formula	case	functional	remark	optical charge-transition level from charge +2 to +1, relative to the 4H-SiC VBM [eV]	reorganization energy in the final charge state, q = +2 → +1 [eV]	configuration-coordinate difference ΔQ between the +2 and +1 charge states [amu^½ Å]
carbon substituted for silicon near the interface of SiO₂ with the (1-100) face of 4H-SiC	0.3 Å from interface 1 in a-SiO₂, coordinated by 1 C and 3 O	HSE06 hybrid DFT	one site in one model; one charge is only metastable; this method missed its lab check	0.02	0.45	1.3